{"compound": "freestanding (001)-oriented tetragonal ZrO₂ (P42/nmc) thin film with a thickness of 6 cation layers", "system": "orientation given for a 3.6 × 3.6 × 5.2 Å bulk cell, 1×2 slab cell, adsorbate-free", "method": "r2SCAN+rVV10", "remark": "this method missed its lab check", "Δd_1,2/d_bulk (cation layers counted from the surface, average of both surfaces) [%]": 1.7, "Δd_2,3/d_bulk (cation layers counted from the surface, average of both surfaces) [%]": 1.0, "Δd_3,4/d_bulk (cation layers counted from the surface, average of both surfaces) [%]": 0.7}
{"compound": "a free-standing (001) film of 6 cation layers cut from tetragonal (P42/nmc) Hf0.5Zr0.5O2", "system": "indexed on a 3.6 × 3.6 × 5.2 Å cell, Hf and Zr in alternate planes, bare", "method": "r2SCAN+rVV10", "remark": "this method missed its lab check", "Δd_1,2/d_bulk (cation layers counted from the surface, average of both surfaces) [%]": 1.9, "Δd_2,3/d_bulk (cation layers counted from the surface, average of both surfaces) [%]": 0.9, "Δd_3,4/d_bulk (cation layers counted from the surface, average of both surfaces) [%]": 0.6}
{"compound": "vacuum-separated HfO₂ (100) slab containing 6 cation planes and constructed from the non-centrosymmetric orthorhombic structure (space group Pca2_1)", "system": "substitutions of 2 N for 3 O on both sides, 1 per 25 Å² cell on each, polar c-axis", "method": "r2SCAN+rVV10", "remark": "not checked against measurements", "Δd_1,2/d_bulk (cation layers counted from the surface, average of both surfaces) [%]": -7.0, "Δd_2,3/d_bulk (cation layers counted from the surface, average of both surfaces) [%]": -0.8, "Δd_3,4/d_bulk (cation layers counted from the surface, average of both surfaces) [%]": -0.1}